Au2 Sn1 (space group I4/mmm); PBEsol; resistivity from phonons at 300 K (in the basal plane) 10.32 μΩ cm; resistivity from phonons at 300 K (along c) 16.62 μΩ cm; electron-phonon coupling constant λ 0.541; electrons' mean free path at 300 K 10.46 nm
Al5 Ru1 (space group P-62m); r2SCAN; resistivity from phonons at 300 K (in the basal plane) 38.99 μΩ cm; resistivity from phonons at 300 K (along c) 31.66 μΩ cm; electron-phonon coupling constant λ 0.570; electrons' mean free path at 300 K 5.051 nm
Mg2NiCu3 (space group R-3m); r2SCAN; resistivity from phonons at 300 K (in the basal plane) 6.022 μΩ cm; resistivity from phonons at 300 K (along c) 8.895 μΩ cm; electron-phonon coupling constant λ 0.175; electrons' mean free path at 300 K 18.98 nm
Al2 Au1 Pt3 Y2 (space group P3m1), cell parameters taken from Y2Pt3NiAl2; PBEsol; resistivity from phonons at 300 K (in the basal plane) 15.00 μΩ cm; resistivity from phonons at 300 K (along c) 32.36 μΩ cm; electron-phonon coupling constant λ 0.342; electrons' mean free path at 300 K 8.188 nm
Ag3 Pd1 (space group P6_3/mmc); PBEsol; resistivity from phonons at 300 K (in the basal plane) 2.131 μΩ cm; resistivity from phonons at 300 K (along c) 1.974 μΩ cm; electron-phonon coupling constant λ 0.094; electrons' mean free path at 300 K 50.61 nm
Al1 N2 S1 Ti4 (space group P-6m2), cell parameters taken from Ti4AlC2S; PBEsol; resistivity from phonons at 300 K (in the basal plane) 26.78 μΩ cm; resistivity from phonons at 300 K (along c) 59.14 μΩ cm; electron-phonon coupling constant λ 0.432; electrons' mean free path at 300 K 4.679 nm
Al1 Ni1 Zn1 (space group P4_2/mmc); r2SCAN; resistivity from phonons at 300 K (in the basal plane) 5.128 μΩ cm; resistivity from phonons at 300 K (along c) 9.686 μΩ cm; electron-phonon coupling constant λ 0.222; electrons' mean free path at 300 K 18.54 nm
C1 Ir1 V2 (space group R3m); r2SCAN; resistivity from phonons at 300 K (in the basal plane) 16.92 μΩ cm; resistivity from phonons at 300 K (along c) 34.53 μΩ cm; electron-phonon coupling constant λ 0.241; electrons' mean free path at 300 K 8.170 nm